Q: What does r²SCAN+SOC give for a neutral Al-on-As antisite (next to 2 Al and 2 In) in In2AlAsSb2 (Pm) (24-atom cell, from the pure elements) (remark: doubtful: it includes the strain energy of another functional's geometry)?
A: The formation energy is 2.32 eV.

Task: estimate the r²SCAN result for a neutral tellurium self-interstitial in Cd2SeTe (#115) (32-site supercell, all Δμ = 0 relative to the elemental phases).
Answer: formation energy 1.62 eV

Task: estimate the SevenNet-l3i5 (machine-learned potential) result for a neutral aluminum vacancy (site 2 of 10) in Al5Co (#156) (Co-rich environment, 48 atoms per supercell).
Answer: formation energy 1.72 eV

Task: estimate the HSE result for a neutral chromium-on-hafnium antisite defect in Al6CrHf (#123) (32-site supercell, all Δμ = 0 relative to the elemental phases) (remark: doubtful: it includes the strain energy of another functional's geometry).
Answer: formation energy 1.90 eV

Task: estimate the r²SCAN result for a neutral copper self-interstitial in Ag4Cu3 (#160) (Ag-rich environment, 28 atoms per supercell) (remark: doubtful: the reference from which the result counts may be unsound).
Answer: formation energy 1.53 eV

Task: estimate the PET-MAD-S 1.6 (machine-learned potential) result for a neutral Mg vacancy in Mg2Sc2Au2AgZn (P-4m2) (32-atom cell, from the pure elements).
Answer: formation energy 1.49 eV

Task: estimate the r²SCAN+D3(BJ)-ATM result for a neutral silicon-on-ruthenium antisite defect (site 3 of 5) in Ge3Ru4Si3 (#5) (40-site supercell, all Δμ = 0 relative to the elemental phases) (remark: doubtful: it includes the strain energy of another functional's geometry).
Answer: formation energy 3.60 eV

Q: What does GGA-PBEsol give for a neutral Ge vacancy (site 5 of 11) in SnGe11 (Pm) (24-atom cell, Sn-rich)?
A: The formation energy is 2.40 eV.

Task: estimate the r²SCAN+SOC result for a neutral tungsten vacancy in Si6TiVW (#3) (36-site supercell, all Δμ = 0 relative to the elemental phases) (remark: doubtful: it includes the strain energy of another functional's geometry).
Answer: formation energy 3.11 eV

Q: What does r²SCAN+rVV10 give for a neutral molybdenum vacancy in MoNi3 (#223) (Ni-rich environment, 32 atoms per supercell) (remark: doubtful)?
A: The formation energy is 2.98 eV.

Task: estimate the r²SCAN result for a neutral indium-on-palladium antisite defect (site 4 of 5) in InPd12Sb3 (#123) (32-site supercell, all Δμ = 0 relative to the elemental phases).
Answer: formation energy 0.49 eV

Q: What does optPBE-vdW give for a neutral molybdenum vacancy (next to 3 C and 3 N) in C2Mo3N2Nb (#187) (32-site supercell, all Δμ = 0 relative to the elemental phases) (remark: doubtful: it includes the strain energy of another functional's geometry)?
A: The formation energy is 3.41 eV.

Task: estimate the HSE result for a neutral Mg-on-Si antisite (3-fold site) in MgLaSi2 (I41/amd) (32-atom cell, from the pure elements) (remark: doubtful: it includes the strain energy of another functional's geometry).
Answer: formation energy 0.79 eV

Task: estimate the HSE result for a neutral aluminum-on-sodium antisite defect in a sheet of AlNaP2Se6 (40-site supercell, all Δμ = 0 relative to the elemental phases) (remark: doubtful: it includes the strain energy of another functional's geometry).
Answer: formation energy 3.01 eV

Task: estimate the r²SCAN+rVV10 result for a neutral At vacancy in MgH4O2At2 (C2/m) (36-atom cell, from the pure elements) (remark: doubtful: it includes the strain energy of another functional's geometry).
Answer: formation energy 3.68 eV

Task: estimate the PET-MAD-S 1.6 (machine-learned potential) result for a neutral silver vacancy in AgBa6N (#148) (32-site supercell, all Δμ = 0 relative to the elemental phases).
Answer: formation energy 0.26 eV

Task: estimate the PET-MAD-S 1.6 (machine-learned potential) result for a neutral carbon vacancy in C2InSeZr4 (#187) (32-site supercell, all Δμ = 0 relative to the elemental phases).
Answer: formation energy 3.24 eV

Q: What does GGA-PBEsol give for a neutral nitrogen-on-carbon antisite defect in CN2Ti2V (#139) (30-site supercell, all Δμ = 0 relative to the elemental phases)?
A: The formation energy is -1.50 eV.

Task: estimate the r²SCAN result for a neutral tantalum-on-tungsten antisite defect (site 2 of 3) in MoTa3W2 (#65) (36-site supercell, all Δμ = 0 relative to the elemental phases).
Answer: formation energy 0.32 eV

Q: What does MACE-MPA-0 (machine-learned potential) give for a neutral tantalum vacancy (11-fold site) in BRuTa (#51) (36-site supercell, all Δμ = 0 relative to the elemental phases)?
A: The formation energy is 3.83 eV.

Task: estimate the LDA result for a neutral aluminum vacancy (site 3 of 3) in Al2N3Sc (#187) (48-site supercell, all Δμ = 0 relative to the elemental phases) (remark: doubtful).
Answer: formation energy 8.01 eV

Task: estimate the GGA-PBEsol result for a neutral oxygen vacancy (2-fold site) in CuO5Ti2 (#15) (32-site supercell, all Δμ = 0 relative to the elemental phases).
Answer: formation energy 3.33 eV

Task: estimate the SevenNet-0 (machine-learned potential) result for a neutral tantalum-on-vanadium antisite defect in N4Nb2TaV (#187) (32-site supercell, all Δμ = 0 relative to the elemental phases).
Answer: formation energy -0.87 eV

Q: What does HSE give for a neutral scandium-on-platinum antisite defect (site 2 of 4) in Ca2P3Pt7Sc (#119) (26-site supercell, all Δμ = 0 relative to the elemental phases) (remark: doubtful: it includes the strain energy of another functional's geometry)?
A: The formation energy is 0.80 eV.